Within r²SCAN+rVV10, monoclinic BiLu₃S₆ (P2₁/m, monoclinic) is found to have an E_form of -1.76 eV/atom.
Within DFT (r2SCAN), tetragonal cadmium silicon phosphide (I4̄2d, tetragonal) is found to have an E_form of -0.29 eV/atom. Experimentally, it has a formation enthalpy of -108.8 kJ/mol.
Within DFT (r2SCAN), orthorhombic GaPd₂Ca₂ (Immm, orthorhombic) is found to have an E_form of -0.78 eV/atom.
Tc6CoIr3 (P21/m) was studied in DFT (r2SCAN), where its E_form equals -0.22 eV/atom.